{"compound": "B8C4SeS3", "space_group": "C2", "method": "HSE06", "median optical transition energy [eV]": 8.569, "excess enthalpy over a mechanical mixture of I4̄2d B₂CS and I4̄2d B₂CSe [meV per atom]": 11.72}
{"compound": "triclinic Na₂Li₂HfO₄", "space_group": "#2", "method": "r²SCAN", "median optical transition energy [eV]": 9.336}
{"compound": "orthorhombic antimony oxysulfide (Sb₂OS₂)", "space_group": "#36", "method": "evGW0@PBEsol", "median optical transition energy [eV]": 4.278}
{"compound": "monoclinic ordered Cd₀.₂Hg₀.₂Zn₀.₆Se", "space_group": "#8", "method": "mTASK", "median optical transition energy [eV]": 6.817}
{"compound": "tetragonal lead oxymolybdate (Pb₂MoO₅)", "space_group": "#107", "method": "r2SCAN+rVV10", "median optical transition energy [eV]": 6.350}
{"compound": "Pb2Sn2SeTe2S", "space_group": "Pm", "method": "HSE06", "median optical transition energy [eV]": 2.100}
{"compound": "triclinic ordered Ga₀.₅In₀.₅Sb₀.₅As₀.₅", "space_group": "#1", "method": "TASK", "median optical transition energy [eV]": 4.016}
{"compound": "monoclinic ordered IrAsTe₀.₅Se₀.₅", "space_group": "#4", "method": "MS2", "median optical transition energy [eV]": 3.742, "excess enthalpy over a mechanical mixture of P213 IrAsTe and P213 IrAsSe [meV per atom]": 26.28}
{"compound": "tetragonal ordered LaBiO₂I₀.₅Br₁.₅", "space_group": "#107", "method": "rev-vdW-DF2", "median optical transition energy [eV]": 5.665, "excess enthalpy over a mechanical mixture of P4mm LaBiO₂I₂ and P4mm LaBiO₂Br₂ [meV per atom]": 17.17}
{"compound": "monoclinic Bi₃SbSeTe₅", "space_group": "#6", "method": "HSE06+D3", "median optical transition energy [eV]": 2.548, "excess enthalpy over a mechanical mixture of P2/m Sb₄SeTe₅ and P2/m Bi₄SeTe₅ [meV per atom]": 2.916}
{"compound": "alpha-cristobalite silicon(IV) oxide", "space_group": "#92", "system": "neutral vacant oxygen site (VO), 24-atom cell", "method": "r²SCAN", "median optical transition energy [eV]": 13.20}
{"compound": "monoclinic In₂Ga₃BAs₆", "space_group": "#6", "method": "r²SCAN", "median optical transition energy [eV]": 3.991}
{"compound": "cubic RhAsS", "space_group": "#198", "method": "HLE17", "median optical transition energy [eV]": 2.883}
{"compound": "monoclinic In₄Al₂P₂Sb₃As", "space_group": "#6", "method": "TPSSh", "median optical transition energy [eV]": 4.120}
{"compound": "BiInO3", "space_group": "Pna21", "method": "r²SCAN", "median optical transition energy [eV]": 6.462}
{"compound": "Lu4Te3S4", "space_group": "C2/m", "method": "r²SCAN", "median optical transition energy [eV]": 4.779}